Q: What does DFT (PBEsol) give for Y2CdSe4 [Fd-3m] (lattice fixed to that of Y2ZnSe4)?
A: The theoretical band gap is 0.4 eV.

Q: What does DFT (PBEsol) give for ordered Ta0.5Nb0.5P [Imm2] (under biaxial strain of -3% in the (010) plane, other dimensions fixed)?
A: The theoretical band gap is 0.0 eV.

Task: estimate the vdW-DF result for CuAl4 [Ccce] (lattice fixed to that of PtAl4).
Answer: theoretical band gap 0.0 eV

Q: What does hybrid DFT (HSE06) give for CdZnO2 [P3m1] (-2% uniaxial strain along [0001])?
A: The theoretical band gap is 1.3 eV.

Task: estimate the DFT (LDA) result for Ag2Nb3S6Te [Amm2] (+3% equibiaxial strain in (001)).
Answer: theoretical band gap 0.0 eV

Q: What does DFT (PBEsol) give for ordered TaWSe2.5Te1.5 [P3m1]?
A: The theoretical band gap is 0.0 eV.

Q: What does HSE06@PBE give for InGaAl2O6 [R3] (-2.4% biaxial strain in the (0001) plane)?
A: The theoretical band gap is 5.0 eV.

Task: estimate the HSE06@PBE result for Ba3ZrSn2O9 [P4/mmm] (at p = 4 GPa).
Answer: theoretical band gap 3.4 eV